Computed values

| formula | system | functional | remark | calculated harmonic O-H stretch frequency [1/cm] | oxygen–hydrogen bond length [Å] | q$_{Bader}$(H) [e] |
|---|---|---|---|---|---|---|
| H_i in a-SnO$_2$ | charge state q = +1, hydroxyl with r(O–Sn) = 2.07, 2.07 Å and r(H···O) = 1.37 Å to the next O | r2SCAN | a learned potential made the glass; this method's wavenumbers just missed their lab check | 1907 | 1.068 | 0.64 |
| interstitial H in amorphous In-Y-O with an In/Y atomic ratio of 5/1 | charge +1, hydroxyl O bonded to In at 2.21, 2.34 and 2.48 Å, next O at 1.92 Å from H | r2SCAN | a learned potential made the glass; this method's wavenumbers just missed their lab check | 3358 | 0.984 | 0.57 |